DFT results

With r²SCAN+rVV10, we obtain for the etch step (*Ge)(*Si)GeF2 + HF(g) + H2O(g) → (*Ge)GeF3 + *SiH + H2O(g) (HF breaking the Ge-Si back bond, with H2O as the proton's relay; once the site has reacted with 1 HF) on (100)-oriented Si0.5Ge0.5 with a 2×1 surface whose dimer atoms each carry one H (at the Ge that starts bonded to F at 1.75, F at 1.77, Si at 2.39 and Ge at 2.43 Å, whose 2.39 Å bond breaks, 1.22 nm² cell) (remark: this method missed its lab check on barriers; a lower path may exist; one random arrangement of the alloy) an intrinsic activation barrier (referenced to the adsorbed reactants) of 1.85 eV, an E(TS) − E(separated reactants) of 0.79 eV and an E_a,rev (from adsorbed products) of 1.35 eV.